With DD-PBE0 on HSE06 geometries, we obtain for a titanium–nitrogen defect pair (TiIn–NO) in c-In2O3 (charge +3, spin 1/2, on the In site with 6 O at a mean 2.19 Å, about C1 symmetry, nucleus: In with 5 O at 2.12 to 2.17 Å and 1 N at 2.52 Å, 2.52 Å from the atom with the most spin) a CQ(¹¹⁵In) of 189 MHz and a spin density integrated over the atom's Voronoi cell of 0.011 electrons.

Calculations on the oxygen self-interstitial (O_{i}) in wurtzite ZnO (net spin 1 μB at charge +1 and 0 μB at charge 0) with DD-r²SCAN yield a ΔQ (+1/0) of 2.93 amu^½ Å and a largest shift in atomic position between the relaxed +1 and 0 charge states of 0.22 angstrom.

With LAK on r²SCAN geometries, we obtain for an O atom (bonded to 2 In and 2 Zn; 2.79 Å from the defect) at an O vacancy (charge +2; the missing O was bonded to 2 Ga and 2 Zn; nearest metals Ga at 1.9 Å, Zn at 2.4 Å, Ga at 2.4 Å, Zn at 2.5 Å and Zn at 3.6 Å) in In-Ga-Zn oxide (amorphous, 2:1:3 metal atomic ratio) (remark: such values missed their lab check; a learned potential made the glass; includes a lasting rearrangement of the glass; the sign means little, as η is near 1) a C_Q (e²qQ/h) of ¹⁷O of -1.48 MHz.

With HSE06 on r²SCAN+rVV10 geometries, we obtain for vacancy-compensated Sc-doped Pca2₁ Hf0.75Zr0.25O2, Sc on 6.25% of cation sites and vacancies on 1.56% of O sites (stress-free, one quasi-random Hf23Zr7Sc2O63 cell, uniform polarization reversal through the tetragonal structure) (remark: not checked against measurements) a polarisation switching barrier of 53.9 meV per formula unit.

Calculations on an H atom (neighbours Zn at 1.68 Å (which has 3 O), Zn at 1.70 Å (3 O); nearest O at 2.52 and 2.62 Å) at an O vacancy with one H 3.4 Å away (charge 0; as H on metal; the missing O was bonded to 1 Ga and 3 Zn; the metals nearest to the vacant site are Ga at 1.6 Å, Zn at 1.9 Å, Zn at 2.4 Å, Zn at 2.5 Å and Zn at 3.3 Å) in non-crystalline Ga-Zn oxide of metal composition Ga:Zn = 1:5 with HSE06 on r²SCAN geometries (remark: not checked against measurements; a learned potential made the glass; the structure isn't a minimum in HSE06; this form is never the stable one in HSE06) yield a ¹H Fermi contact hyperfine coupling of 3.9 MHz, a smallest-magnitude principal value of the ¹H hyperfine tensor of 2.7 MHz, a principal value of A(¹H) with the second-largest magnitude of 3.0 MHz and an A_max(¹H) (hyperfine principal value of largest magnitude) of 5.9 MHz.

With rev-vdW-DF2, we obtain for F at a subsurface interstitial site of the Co/Si-terminated CoSi2(110) surface (the most weakly bound atom of an adsorbed layer of 9.9 F atoms/nm² (8 per cell), with the others left on the surface, most stable site up to 2.15 Å deep) (remark: the layer reconstructs the surface, and other reconstructions may be lower) a lowest of the three vibrational frequencies of F (host atoms fixed) of 163 1/cm, a F local vibrational mode (LVM) frequency, middle of three, host frozen of 272 1/cm and a F vibrational frequency (highest of three modes, frozen lattice) of 434 1/cm.

With HISS, we obtain for germanium on the lanthanum site (GeLa) in A-La2O3 (net spin 0 μB at charge -1 and 1 μB at charge -2) (remark: one charge is never the lowest (negative U); one vibration describes it poorly; from an extrapolated curve; such barriers missed their lab check, and real ones can be far lower) a nonradiative electron capture barrier in the Marcus approximation, charge state -1 before capture of 0.33 eV.

Calculations on CH3CH(CH3)OH* → CH3CH(CH3)O* + H* on Mo(110) precovered with 4.5 N(CH3)2/nm² (1.12 nm² cell) with rev-vdW-DF2 (remark: this method missed its lab check on clean surfaces' barriers; the layer rearranges into a higher form than its reference, and a lower one may exist; it binds differently on the clean surface) yield a transition-state energy relative to that on the clean surface, both referenced to the gas phase of 0.84 eV.

With rev-vdW-DF2, we obtain for an ordered monolayer of the phosphonic acid C6H6F9O3P (R-PO(OH)2 → RPO3H* + ½ H2, R = 1H,1H,2H,2H-perfluorohexyl) on bare Pt(111) surface (remark: not checked against measurements; a small difference, which magnifies errors) a ΔE_rxn per additional molecule for a coverage change from 2.50 to 3.00 nm⁻² (exothermic if negative) of -1.2 eV and a ΔE_rxn per additional molecule for a coverage change from 3.00 to 3.75 nm⁻² (exothermic if negative) of -1.2 eV.

Calculations on zinc on the barium site (ZnBa) in rhombohedral BaTiO3 (in the growth that favours it most, with chemical potentials relative to the elements of -2.18 eV for Zn and -5.79 eV for Ba) with r²SCAN with HSE06 band edges (remark: not checked against measurements) yield a charge-state +4 formation energy (EF at the VB maximum) of -0.99 eV, a charge-state +3 formation energy (EF at the VB maximum) of -0.34 eV, a charge-state +2 formation energy (EF at the VB maximum) of 0.27 eV, a charge-state 0 formation energy (EF at the VB maximum) of 1.88 eV and a defect formation energy with EF halfway between the VBM and CBM of 1.88 eV.

Calculations on bond scission in MoCl5* yielding MoCl4* + Cl* on Si-terminated Mo3Si(110) after adsorption of an additional 8.9 Si atoms nm⁻² (1.35 nm² cell) with rev-vdW-DF2 (remark: this method missed its lab check on clean surfaces' barriers; it may split as it lands; further bonds break past the saddle) yield an energy barrier for the surface reaction from the adsorbed initial state of 0.34 eV.

Calculations on an O atom (neighbours Ga at 1.89 Å (which has 4 O), In at 2.11 Å (5 O), In at 2.21 Å (6 O), In at 2.41 Å (6 O)) in non-crystalline In-Ga oxide of metal composition In:Ga = 2:1 (defect-free, quenched sample 3, 1 eV broadening, energy scale calibrated to ZnO's measured peak) with r²SCAN with half a core hole (remark: not checked against measurements; a learned potential made the glass) yield an absolute height of the 1st of 3 peaks in the oxygen K-edge absorption spectrum of 1.14 Mb, an O K-edge XAS peak cross-section (peak 2 of 3) of 1.05 Mb and an O K-edge absorption cross section at the 3rd of 3 peaks of 1.07 Mb.

Calculations on the reaction O-H* + SnMe(NMe2)3 → O-Sn(NMe2)3* + CH4 (first ligand exchange) on OH-terminated α-cristobalite SiO2(101) with 4.9 OH nm⁻² as single silanols (1.63 nm² cell) with transition-state theory on HSE06-D3(BJ)//r²SCAN+rVV10 (remark: r2SCAN+rVV10 missed its lab check on barriers; a barrierless path may exist) yield a log10 of the rate constant (s⁻¹) for reaction from the adsorbed state at 100 °C of -7.4, a log10 of the rate constant (s⁻¹) for reaction from the adsorbed state at 200 °C of -3.1, a log10 of the rate constant (s⁻¹) for reaction from the adsorbed state at 300 °C of -0.3 and a log10 of the rate constant (s⁻¹) for reaction from the adsorbed state at 400 °C of 1.6.

Calculations on Zr-doped Sr5Ti4O13 (Ruddlesden-Popper phase, 1 Ti replaced per 2 formula units) (stress-free, space group C2, the ideal Ruddlesden-Popper cell's axes a ≤ b) with LDA (remark: the same calculation in PBEsol on the r2SCAN+rVV10 structure missed its lab check) yield an optical dielectric constant along the a axis of 5.67, a relative permittivity at optical frequencies for E ∥ b of 5.67 and a high-frequency relative permittivity parallel to the c axis of 5.52.

With RPBE//r²SCAN+rVV10, we obtain for the reaction NH3(g) + C2H5* → NH2* + C2H6(g) (exchange with a surface group; the molecule's H atom bonds to the surface group's C atom, and the rest of the molecule stays on the surface) at a surface In atom on otherwise clean InN(10-10) surface (a neighbouring N bears H, 1.61 nm² cell) (remark: not checked against measurements) an adsorption energy of the reactant before it reacts (negative values mean binding) of -0.90 eV, a reaction energy from separated reactants to separated products of -0.72 eV and a reaction energy from separated reactants to adsorbed products, before desorption of 0.04 eV.

Calculations on a surface Si atom (bonded to 3 Si, and to Si of the adsorbate; 1.9 Å below the adsorbate-free surface's top heavy atom) beside reacted SiH2 (turned into ClH2Si (with Cl from the slab, on Si)) on Cl–Si(100)(2×1) with one Si–Cl bond per dimer atom (coverage 0.85 per nm²) with r²SCAN on r²SCAN+rVV10 geometries (remark: other products may be lower) yield a ground-state Bader charge of Si of -0.04 e and a Q_Bader of Si (final state, incl. core-hole charge) of -1.42 e.

Calculations on a vacancy of B next to interstitial H in BN in F-43m (charge +1, spin 3/2, about C3v symmetry, nucleus: B with 4 N at 1.53 to 1.57 Å, 1.53 Å from the atom with the most spin, mean of 6 alike) with DD-PBE0 on HSE06 geometries (remark: a state with opposed spins is lower; not HSE06's ground state) yield an isotropic ¹¹B hyperfine coupling constant of -6.93 MHz, a dipolar hyperfine coupling T of ¹¹B (A∥ = a_iso + 2T) of 1.04 MHz, a ¹¹B nuclear quadrupole coupling eQV_zz/h of 0.29 MHz and a spin density integrated over the atom's Voronoi cell of -0.006 electrons.

Calculations on one N atom replacing one O atom in amorphous Ga-Zn oxide (Ga:Zn atomic ratio 1:2) (Fermi level at the conduction band minimum, against ½N2 and ½O2) with HISS (remark: a learned potential made the glass; not checked against measurements, and a related check on crystals missed) yield a σ of the defect formation energy E^f over all sampled sites for q = +1 of 0.49 eV and a σ of the defect formation energy E^f over all sampled sites for q = -1 of 0.37 eV.

Calculations on CO adsorbed on amorphous Si3N4 with 4.3 F and 4.3 NH per nm² (coverage 0.86 per nm², intact) with r²SCAN+rVV10 (remark: one small patch, and a learned potential made the glass; the surface is metastable, as it has a lower form; at best metastable, as a reacted form is lower in r2SCAN+rVV10) yield a Q_Bader(adsorbate), net of 0.00 e and an adsorbate-induced shift of the vacuum level of -0.05 eV.

With r2SCAN, we obtain for magnesium and silicon co-doped zinc blende Al0.67Sc0.33N, 8.33 at.% Mg and 8.33 at.% Si on the cation sublattice (stress-free, one quasi-random Al24Sc16Si4Mg4N48 cell) (remark: not checked against measurements) a total energy relative to the wurtzite structure of 87.0 meV per formula unit.

With HSE06//r²SCAN+rVV10, we obtain for initially bare α-Al2O3(1-102), after replacing 6.6 O per nm² by S (1.22 nm² cell) (remark: a rebuilt layer, which a real surface needn't reach) a shift of the vacuum level from the unmodified surface, relative to the potential deep in the slab of 1.60 eV.

With HSE06, we obtain for carbon at an interstitial site (C_{i}) in zinc-blende GaAs (net spin 2 μB at charge 0 and 1 μB at charge -1) (remark: the spin is unsure) a ΔQ (0/-1) of 6.18 amu^½ Å and a largest shift in atomic position between the relaxed 0 and -1 charge states of 0.61 angstrom.

Calculations on the reaction of gaseous TaI5 with 3 Al(CH3)3(g) to give solid Al3Ta, 2 C2H6(g) and 5 CH3I(g) with RPBE//rev-vdW-DF2 (remark: this method missed its lab check, putting depositions too far uphill) yield a ΔEel for the reaction of 0.92 eV, a free energy change of the reaction at 200 °C, 1 bar of each gas of 0.15 eV, a free energy change of the reaction at 300 °C, 1 bar of each gas of -0.03 eV and a free energy change of the reaction at 400 °C, 1 bar of each gas of -0.21 eV.

Calculations on a Ga atom (bonded to 4 O at 1.81 to 1.89 Å) (the higher in coupling of 2 such) in non-crystalline In-Ga oxide of metal composition In:Ga = 1:5 (defect-free, quenched sample 4) with r²SCAN with semicore states (remark: such values missed their lab check; a learned potential made the glass) yield a ⁷¹Ga C_Q of 20.1 MHz.